First-principles data

* CaTeF6 (C2/m): GGA-PBEsol average distance from the Ca site to its 6 nearest neighbors 2.244 angstrom